Simulation summary

Within r2SCAN+rVV10, the (021) facet of AuTe₂Cl (Cmcm, orthorhombic) (terminated by Cl over Te) is found to have a tensile surface stress averaged over directions of 0.7 N/m.
The (101) surface of GdVO4 (I41/a) (ending in Gd over O) was studied in r2SCAN, where its tensile surface stress averaged over directions equals -0.1 N/m.
Within r2SCAN+rVV10, the (0001) facet of SrCa₈Sb₆ (R-3, rhombohedral) (terminated by 3 Ca over 3 Sb) is found to have a tensile surface stress averaged over directions of 0.6 N/m.
The (20-1) facet of Bi₅Zr₂O₁₂ (C2/m, monoclinic) (terminated by half a layer of Bi over Bi and 2 O) was studied in r2SCAN, where its tensile surface stress averaged over directions equals 1.0 N/m.
Within r2SCAN+U, the (100) surface of V2O3 (C2/c) (ending in O over V) is found to have a tensile surface stress averaged over directions of 1.8 N/m.
Within r2SCAN, the (110) surface of Ti3AuH3 (Pm-3n) (ending in half a plane of Au over TiH) is found to have a tensile surface stress averaged over directions of 1.6 N/m.
Within r2SCAN, the (110) facet of antiperovskite Co₃InN (terminated by half a layer of Co over CoInN) is found to have a tensile surface stress averaged over directions of 1.6 N/m.
Within r2SCAN, the (103) facet of CaYCu₄Si₄ (P4/mmm, tetragonal) (terminated by 2 Cu over 2 Si) is found to have a tensile surface stress averaged over directions of -0.5 N/m.
The (001) surface of LaRu2Si2 (I4/mmm) (ending in half a plane of La over Si) was studied in r2SCAN, where its tensile surface stress averaged over directions equals 0.3 N/m.
Within r2SCAN, the (100) surface of C15 TaV2 (Fd-3m) (ending in half a plane of V over Ta) is found to have a tensile surface stress averaged over directions of 2.9 N/m.
The (001) facet of HoRh₂Ge₂ (I4/mmm, tetragonal) (terminated by half a layer of Ho over Ge) was studied in r2SCAN, where its tensile surface stress averaged over directions equals 0.4 N/m.
The (001) facet of TaCoP (Pnma, orthorhombic) (terminated by Co over P) was studied in r2SCAN, where its tensile surface stress averaged over directions equals 2.8 N/m.
The (010) surface of Mo2N (Pmmn) (ending in Mo2N over Mo2N) was studied in r2SCAN, where its tensile surface stress averaged over directions equals 4.4 N/m.
The (001) facet of alpha-LaC₂ (terminated by C over La) was studied in r2SCAN, where its tensile surface stress averaged over directions equals 1.3 N/m.
The (110) surface of Ni3Si (Pm-3m) (ending in half a plane of Ni over NiSi) was studied in r2SCAN, where its tensile surface stress averaged over directions equals 1.8 N/m.
The (100) facet of β-BaCu₄S₃ (terminated by BaCu₄S₃ over BaCu₄S₃) was studied in r2SCAN, where its tensile surface stress averaged over directions equals -0.2 N/m.
The (103) surface of Y2BiO2 (I4/mmm) (ending in O over Y2Bi) was studied in r2SCAN, where its tensile surface stress averaged over directions equals 1.9 N/m.
The (10-10) facet of La₅NiPb₃ (P6₃/mcm, hexagonal) (terminated by Pb over La) was studied in r2SCAN, where its tensile surface stress averaged over directions equals 0.8 N/m.
The (010) facet of Pt₆B (C2/c, monoclinic) (terminated by half a layer of Pt over 2 Pt) was studied in r2SCAN, where its tensile surface stress averaged over directions equals 2.0 N/m.
Within r2SCAN+rVV10, the (100) surface of AgNb2PS10 (C2/c) (ending in S over Ag) is found to have a tensile surface stress averaged over directions of -0.2 N/m.
Within r2SCAN, the (001) facet of Ta₆S (P-1, triclinic) (terminated by TaS over Ta) is found to have a tensile surface stress averaged over directions of 3.3 N/m.
Within r2SCAN, the (10-10) facet of BaPt₃Au₂ (P6/mmm, hexagonal) (terminated by half a layer of BaPt over Au) is found to have a tensile surface stress averaged over directions of 1.3 N/m.
The (10-10) facet of 6H-BaRuO₃ (terminated by half a layer of Ba₂Ru₂ over O) was studied in r2SCAN, where its tensile surface stress averaged over directions equals -0.5 N/m.
The (110) facet of Ti₅Te (Cmmm, orthorhombic) (terminated by half a layer of Te over Ti) was studied in r2SCAN, where its tensile surface stress averaged over directions equals 1.6 N/m.
The (20-1) surface of NbCl4 (C2/m) (ending in 3 Cl over Cl) was studied in r2SCAN+rVV10, where its tensile surface stress averaged over directions equals 0.0 N/m.
The (10-10) facet of LaGa₂ (P6/mmm, hexagonal) (terminated by half a layer of La over Ga) was studied in r2SCAN, where its tensile surface stress averaged over directions equals 0.3 N/m.
Within r2SCAN, the (31-3) facet of Mg₅In₅Ga₂ (C2/m, monoclinic) (terminated by Mg₅In₅Ga₂ over Mg₅In₅Ga₂) is found to have a tensile surface stress averaged over directions of 1.2 N/m.
The (101) facet of Er₅Au₂Bi (I4/mcm, tetragonal) (terminated by half a layer of Er over Er and Au) was studied in r2SCAN, where its tensile surface stress averaged over directions equals 0.3 N/m.
Within r2SCAN, the (110) facet of Ag₂HgSiS₄ (I-42m, tetragonal) (terminated by half a layer of Ag over S) is found to have a tensile surface stress averaged over directions of 0.4 N/m.
The (111) facet of Ti₃TaN (Pm-3m, cubic) (terminated by half a layer of N over Ti₃Ta) was studied in r2SCAN, where its tensile surface stress averaged over directions equals -1.2 N/m.
The (100) facet of DyMoB₄ (Pbam, orthorhombic) (terminated by B (out of DyMoB) over B, DyMoB (out of DyMoB₂) and B) was studied in r2SCAN (remark: 4f levels left out), where its tensile surface stress averaged over directions equals 0.8 N/m.
Within r2SCAN, the (100) surface of TiPt5Ga (P4/mmm) (ending in half a plane of TiPt2 over Pt3Ga) is found to have a tensile surface stress averaged over directions of 1.7 N/m.